First-principles data

titanium [P63/mmc], sulfur in an interstitial position (S(i)), under 1 bar of S2, if no compound forms by r²SCAN (remark: not checked against measurements; beyond the dilute limit, so only a formal value) → log10 of the sulfur solubility (atoms per host atom) at 100 °C 30.4, log10 of the sulfur solubility (atoms per host atom) at 400 °C 14.5, log10 of the sulfur solubility (atoms per host atom) at 800 °C 7.2
elemental tantalum [P42/mnm], S at a vacancy trap site, the lowest of the inequivalent Ta sites, vacancies in equilibrium, under 1 bar of S2, if no compound forms by r2SCAN+rVV10 on rescaled r2SCAN geometries (remark: not checked against measurements; beyond the dilute limit, so only a formal value) → log10 of the sulfur solubility (atoms per host atom) at 100 °C 13.0, log10 of the sulfur solubility (atoms per host atom) at 400 °C 4.8, log10 of the sulfur solubility (atoms per host atom) at 800 °C 1.1